{"compound": "HoNi4Tl", "space_group": "F-43m, no. 216", "method": "DFT-r2SCAN", "remark": "4f moments left out", "magnetization M [μB/atom]": 0.00}
{"compound": "Zr13Nb6C18O2", "space_group": "R-3m", "method": "DFT-r2SCAN", "formation energy from the elements [eV/atom]": -1.01}
{"compound": "Ta3Ni7Sb2", "space_group": "P-4m2, no. 115", "system": "(001) face", "method": "RPBE", "DFT (RPBE) adsorption energy for H* [eV]": -0.06, "DFT (RPBE) adsorption energy for S* [eV]": 0.62, "hydrogen adsorption energy minus sulfur adsorption energy calculated with the RPBE functional [eV]": -0.68}
{"compound": "delta-NiIn", "space_group": "Pm-3m", "method": "DFT-r2SCAN", "charge-current spin polarization Pj (majority spin positive) [%]": 0.00, "minimum directional plasma frequency [eV]": 7.02, "largest principal plasma frequency [eV]": 7.02, "ρλ [10⁻¹⁶ Ω m²]": 8.2, "resistivity × electron MFP, best axis [10⁻¹⁶ Ω m²]": 8.2, "(ρλ)_max (worst axis) [10⁻¹⁶ Ω m²]": 8.2}
{"compound": "BeAlVO4", "space_group": "Pnma, no. 62", "method": "DFT-r2SCAN", "density [g cm⁻³]": 4.13, "formation energy with respect to competing phases [meV atom⁻¹]": 44, "atomization energy per atom [eV/atom]": 6.29}
{"compound": "Sr2AlSi2O6N", "space_group": "P-421m, no. 113", "system": "(001) face", "method": "r²SCAN+rVV10", "ionization potential (semilocal DFT) [eV]": 2.46, "electron affinity (semilocal DFT) [eV]": -2.05}
{"compound": "Ba2Nd2Fe4O11", "space_group": "Cmmm, no. 65", "method": "r²SCAN+U", "bulk modulus K [GPa]": 159}
{"compound": "RhPt2Si6", "space_group": "Immm, no. 71", "method": "DFT-r2SCAN", "G-modulus [GPa]": 33, "Young's modulus E [GPa]": 93}
{"compound": "CuAlSi2P4", "space_group": "I-4, no. 82", "method": "the study of doping limits (r²SCAN, against HSE06's band edges)", "p-type dopability limit above the valence band edge [eV]": 0.33, "n-type Fermi-level pinning position below the conduction band edge [eV]": 0.01}
{"compound": "K2WS4", "space_group": "Pnma, no. 62", "method": "HSE06+D3", "magnetization M [μB/atom]": 0.00}
{"compound": "KBaTaNb4O9", "space_group": "P4mm", "method": "DFT-r2SCAN", "volume per atom [Å3/atom]": 13.1}
{"compound": "MgSc2Zr2N5", "space_group": "I4/mmm, no. 139", "system": "slab: large", "method": "DFT-r2SCAN", "r²SCAN adsorption energy of H [eV]": 0.15}
{"compound": "Ca2Bi10O17", "space_group": "P1, no. 1", "method": "DFT-HSE06", "calculated band gap [eV]": 3.47}
{"compound": "CoAl2", "space_group": "Fd-3m, no. 227", "method": "DFT-r2SCAN", "density [g cm⁻³]": 4.79, "formation energy with respect to competing phases [meV atom⁻¹]": 45, "atomization energy per atom [eV/atom]": 4.36, "total density of states (TDOS) at EF [per eV per atom]": 0.50}
{"compound": "LiCo34BO36", "space_group": "Pm, no. 6", "method": "r²SCAN+U", "formation energy from the elements [eV/atom]": -1.29}
{"compound": "In2SnO5", "space_group": "Pnma, no. 62", "method": "DFT-r2SCAN", "formation energy from the elements [eV/atom]": -1.78}